First-principles data

At the PBEsol on HSE06 geometries level, the Ti_Mg-Na_Mg complex in MgO (charge state 0, total spin 1/2, point group approx. Cs) shows a total spin population on the Mg atoms of 0.02 electrons, a total spin population on the Na atoms of 0.00 electrons, a total spin population on the O atoms of 0.12 electrons and a total spin population on the Ti atoms of 0.85 electrons.